Calculated properties

Compound; Case; Functional; Remark; Result
gaseous RuEt(CO)2; name: dicarbonyl(ethyl)ruthenium; PBE0-D3(BJ)//ωB97X-D3(BJ); not checked against measurements; "IP_vert 8.43 eV; AIE 7.06 eV; vertical electron affinity EA_v 1.41 eV; adiabatic electron affinity (EA_a) 1.61 eV; VDE (anion) 1.76 eV"
gaseous GeMe2Cl2; name: dichlorodimethylgermane; PBE0-D3(BJ)//ωB97X-D3(BJ); not checked against measurements; "IP_vert 10.32 eV; AIE 9.93 eV; adiabatic electron affinity (EA_a) 0.65 eV; VDE (anion) 2.64 eV"
gaseous YEtCl2; name: dichloro(ethyl)yttrium; CCSD(T)//ωB97X-D3(BJ); not checked against measurements; "IP_vert 8.99 eV; AIE 8.10 eV; vertical electron affinity EA_v 0.70 eV; adiabatic EA with rearrangement of the anion 1.10 eV; VDE of the anion after isomerisation 1.42 eV"
gaseous TiCl2Br2; name: dibromodichlorotitanium; PBE0-D3(BJ)//ωB97X-D3(BJ); -; IP_vert 10.61 eV
gaseous InCl(OH2); name: aquachloroindium; CCSD(T)//ωB97X-D3(BJ); not checked against measurements; "IP_vert 9.22 eV; AIE 8.63 eV; vertical electron affinity EA_v 0.10 eV; AEA to a weakly bound anionic complex of fragments 0.50 eV; vertical electron detachment energy of the weakly bound anionic fragment complex 0.92 eV"
gaseous Nb(OMe)3; name: trimethoxoniobium; B2GP-PLYP-D3(BJ)//ωB97X-D3(BJ); not checked against measurements; "IP_vert 5.67 eV; AIE 5.59 eV"
gaseous BH2(OH2); name: aquadihydridoboron; CCSD(T)//ωB97X-D3(BJ); "not checked against measurements; the neutral has a lower form"; "IP_vert 6.65 eV; AIE 5.60 eV; AEA to a weakly bound anionic complex of fragments 3.53 eV"
gaseous RuBr; name: ruthenium monobromide; B2GP-PLYP-D3(BJ)//ωB97X-D3(BJ); "not checked against measurements; includes a large, rough spin-orbit shift"; "IP_vert 8.20 eV; AIE 8.09 eV; adiabatic electron affinity (EA_a) 1.41 eV"
gaseous SiH3(CH2SiMe3); name: (trimethylsilylmethyl)silane; PBE0-D3(BJ)//ωB97X-D3(BJ); not checked against measurements; "IP_vert 9.87 eV; AIE 9.02 eV"
gaseous Si(OH); name: hydroxosilicon; PBE0-D3(BJ)//ωB97X-D3(BJ); not checked against measurements; "IP_vert 7.15 eV; AIE 6.77 eV; vertical electron affinity EA_v 0.41 eV; adiabatic electron affinity (EA_a) 0.51 eV; VDE (anion) 0.62 eV"
gaseous Ta(NtBu)(NH2); name: amido(tert-butylimido)tantalum; PBE0-D3(BJ)//ωB97X-D3(BJ); not checked against measurements; "IP_vert 6.27 eV; AIE 6.16 eV; vertical electron affinity EA_v 0.50 eV; adiabatic electron affinity (EA_a) 0.70 eV; VDE (anion) 1.14 eV"
gaseous SiF2(NCO); name: difluoro(isocyanato)silicon; CCSD(T)//ωB97X-D3(BJ); not checked against measurements; "IP_vert 9.77 eV; AIE 8.25 eV; vertical electron affinity EA_v 1.69 eV; adiabatic electron affinity (EA_a) 2.60 eV; VDE (anion) 3.53 eV"
gaseous ZrH4; name: zirconium tetrahydride; CCSD(T)//ωB97X-D3(BJ); not checked against measurements; "IP_vert 11.02 eV; AIE (cation rearranges) 8.33 eV; vertical electron affinity EA_v 0.63 eV; adiabatic electron affinity (EA_a) 0.94 eV; VDE (anion) 1.11 eV"
gaseous NF2; name: nitrogen difluoride; B2GP-PLYP-D3(BJ)//ωB97X-D3(BJ); not checked against measurements; "IP_vert 12.14 eV; AIE 11.69 eV; vertical electron affinity EA_v 0.39 eV; adiabatic electron affinity (EA_a) 1.04 eV; VDE (anion) 1.56 eV"
gaseous Rh(CO)(NH3); name: ammine(carbonyl)rhodium; r²SCAN-D4//ωB97X-D3(BJ); not checked against measurements; "IP_vert 6.99 eV; vertical electron affinity EA_v 0.79 eV; adiabatic electron affinity (EA_a) 0.97 eV; VDE (anion) 1.03 eV"
gaseous SiH2(NEtMe); name: (ethylmethylamido)dihydridosilicon; PBE0-D3(BJ)//ωB97X-D3(BJ); not checked against measurements; "IP_vert 7.01 eV; AIE 6.29 eV; vertical electron affinity EA_v 0.26 eV; adiabatic electron affinity (EA_a) 1.01 eV; VDE (anion) 1.80 eV"